DFT results

VBe16Sn7Ge8As32 (P-4, No. 81) was studied in r²SCAN, where its ΔH_f equals -0.23 eV atom⁻¹.
BaLa2ZnO5 (I4/mcm, No. 140) was studied in G0W0@r²SCAN, where its computed difference between the direct and fundamental G0W0 band gaps without excitonic effects equals 0.25 eV.
Within RPBE, the (10-10) surface of GaTi4N3 (P63/mmc) is found to have a RPBE adsorption energy of H of -0.44 eV.
Within r²SCAN+rVV10, SmTmO3 (Pnma, No. 62) is found to have a ΔH_f of -3.89 eV atom⁻¹.
Within r²SCAN+rVV10, Sc18In12Te36Cl (P-1) (no spin) is found to have an average volume per atom of 31.0 A^3/atom.
The (01-1) surface of GeV2O6 (P-1) was studied in r²SCAN+U, where its anion-site hydrogen adsorption energy ΔE_ads equals -0.76 eV.
Within r²SCAN, LiGeAsTe (Pca21, No. 29) is found to have an average volume per atom of 26.4 A^3/atom.
The (001) surface of CaO2 (I4/mmm) was studied in r²SCAN, where its E_surf equals 0.21 J/m^2.
Within G0W0@r²SCAN, Mg2ZnTe3 (Cmc21, No. 36) is found to have a computed E_g^G₀W₀ of 3.63 eV.
BaInBi (P3m1, No. 156) was studied in r²SCAN+rVV10, where its bulk modulus equals 32 GPa.
Within r²SCAN, Fe11Os5 (P4/mmm, No. 123) is found to have a magnetization M of 2.06 Bohr magnetons per atom.
Within DD-r²SCANH with spin-orbit coupling, As4Se3S3 (Pmc21) is found to have a computed energy gap of 1.14 eV. In experiments on As4Se3S3 (amorphous), the optical gap is 2.0 eV.
Within r²SCAN+rVV10, RbCaAs (P4/nmm, No. 129) is found to have a formation energy of the most stable exchange antisite pair of 2.50 eV.
Within r²SCAN, TaMnSi (P-62m) is found to have a computed energy gap of 0.00 eV.
Within r²SCAN, Mg3ZnO4 (Cm, No. 8) is found to have a crystallographic density D_x of 3.56 g cm⁻³, a formation energy with respect to competing phases of 82 meV per atom and a cohesive energy per atom of 4.80 eV atom⁻¹.
Within HSEsol, Mg8Sn8Sb15Te (C2) is found to have a ΔH_f of -0.18 eV atom⁻¹.
Within HSE, Ag2GaBS4 (I-4, No. 82) is found to have a ΔH_f of -0.48 eV atom⁻¹.
PtZn4 (I4/m, No. 87) was studied in r²SCAN, where its ΔH_f equals -0.35 eV atom⁻¹.
Within r²SCAN+rVV10, InAsTe2 (R3m, No. 160) is found to have a ΔH_f of -0.06 eV atom⁻¹.
Within the study of a defect (r²SCAN, against HSE06's band edges), substitutional palladium on the titanium site in Ti9SnO20 (C2/m, No. 12) is found to have a ΔH_f of the defect at E_F = E_VBM + E_g/2 in its most favorable growth limit of 0.89 eV.
The (12-32) face of Hf2NiAl3 (R-3m, No. 166) (no spin) was studied in r²SCAN, where its E_surf equals 2.14 J/m^2.
The (10-14) surface of TiVC2 (R-3m) was studied in r²SCAN, where its WF equals 4.11 eV.
The (001) face of Ti3Si2 (P4/mbm, No. 127) was studied in RPBE (remark: on the Ti side of (001), with the saddle 2.80 eV below the gas), where its RPBE activation energy for N2 dissociation from the gas phase equals 0.00 eV.
Within HSE, Y2GaSe (Cmcm, No. 63) is found to have a computed energy gap of 0.00 eV.
Sr3Ga4 (Immm, No. 71) was studied in r²SCAN, where its crystallographic density D_x equals 4.46 g cm⁻³, its formation energy with respect to competing phases equals 13 meV per atom, its cohesive energy per atom equals 2.92 eV atom⁻¹ and its density of states at the Fermi level equals 0.59 per eV per atom.
Within r²SCAN, HfTi3CN3 (R3m, No. 160) is found to have an average volume per atom of 10.2 A^3/atom.
Within the study of adsorption in HSE06 (starting from r²SCAN's structures), the (110) face of ZrTaN (P4/nmm, No. 129) is found to have an adsorption energy E_ads of CO calculated with the HSE06 hybrid functional of -3.033 eV.
AuSc3O6 (P-1, No. 2) was studied in r²SCAN+rVV10, where its ΔH_f equals -2.97 eV atom⁻¹.
Within r²SCAN, the (110) face of Ca3YIn4 (P4/mmm, No. 123) is found to have an E_surf of 0.73 J/m^2.
Mg3Ag2 (I4/mmm, No. 139) was studied in r²SCAN+rVV10, where its average volume per atom equals 18.6 A^3/atom.
The (10-10) surface of Hf5Si3N (P63/mcm) was studied in GGA-PBEsol, where its WF equals 4.41 eV.
Within r²SCAN, smirnite (Bi2O2(TeO3)) is found to have an electron density-of-states effective mass of 0.99 m0, a density of states effective mass of holes m_dh of 2.04 m0, a minimum interband spacing to the next-higher band over near-edge electron states of 0.80 eV, a m*_e along the lightest axis of 0.54 m0, an effective electron mass m_n* in the direction of largest mass of 3.45 m0 and an absolute CBM offset between spin channels of 0.00 eV.